Calculated properties

| formula | space group | system | functional | remark | result |
|---|---|---|---|---|---|
| alpha-Al2O3 | - | Be on the Al site, charge -1, atom: Al with 6 O at 1.87 to 1.95 Å, 3.1 Å from the defect | PBEsol ΔSCF on r2SCAN geometries | such values missed their lab check, which had only other elements | change in aluminum 2p binding energy from its perfect-crystal value -0.92 eV |
| amorphous Al2O3 film on amorphous SiO2 | - | Al atom (bonded to 4 O at 1.70 to 1.85 Å; 4.4 Å from the defect's centre; 1.2 Å into the amorphous Al2O3 from the interface) at interstitial H (charge +1; 0.4 Å into the amorphous Al2O3 from the interface) in a stack | r2SCAN ΔSCF on HSE06 geometries | atoms' shifts narrowly missed their lab check; one small model of the interface; the frozen core made Al's shifts 12% off in test molecules | Al 2p binding energy shift with respect to the same atom without the defect 0.42 eV |
| wurtzite AlN | No. 186 | Al self-interstitial, charge +1, atom: Al with 4 N at 1.84 to 1.97 Å and 1 Al at 2.49 Å, bonded to the defect's own Al | r2SCAN ΔSCF | such values missed their lab check, which had only other elements | change in aluminum 2p binding energy from its perfect-crystal value 0.99 eV; initial-state Al 2p binding-energy shift with respect to the pristine crystal 1.04 eV; final-state contribution to the Al 2p core-level shift relative to the perfect crystal -0.05 eV |